Computed values

Na2GeO3 (Cmc21) (on the lattice of Na2SiO3) was studied in DFT-PBEsol (remark: without LO-TO splitting), where its highest Γ-point phonon frequency equals 811 cm⁻¹.
orthorhombic AlTaS4 (Cmmm, no. 65) was studied in SevenNet-0 (machine-learned potential) (remark: without LO-TO splitting), where its highest Γ-point phonon frequency equals 403 cm⁻¹.